Simulation summary

At the DFT-r2SCAN level, Ag$_{3}$MgSc$_{4}$ in No. 47 shows a bulk modulus of 77 GPa.

According to DFT-r2SCAN, spinel MgY$_{2}$Te$_{4}$ has a bulk modulus of 43 GPa.

At the DFT-r2SCAN level, Al$_{8}$Mn$_{5}$ in No. 217 shows a bulk modulus of 105 GPa.

According to DFT-r2SCAN, CoBa$_{3}$O$_{5}$ in No. 140 has a bulk modulus of 78 GPa.

According to DFT-r2SCAN, ZrCaGe$_{2}$O$_{7}$ in No. 15 has a bulk modulus of 125 GPa.

At the r2SCAN+rVV10 level, MoDyB$_{4}$ in No. 55 shows a bulk modulus of 227 GPa.

At the DFT-r2SCAN level, Ag$_{5}$Ca$_{3}$ in No. 189 shows a bulk modulus of 49 GPa.

At the DFT-r2SCAN level, MgSnB$_{2}$O$_{6}$ in No. 148 shows a bulk modulus of 154 GPa.

According to DFT-r2SCAN, Fe2TiSi in Fm-3m has a bulk modulus of 251 GPa.

According to DFT (LDA), GaHf6N3 in P21/m has a bulk modulus of 184 GPa.

At the DFT-r2SCAN level, Cu$_{3}$AsSeS$_{3}$ in No. 8 shows a bulk modulus of 78 GPa.

According to r2SCAN+rVV10, HgAg$_{2}$SiSeS$_{3}$ in No. 31 has a bulk modulus of 59 GPa.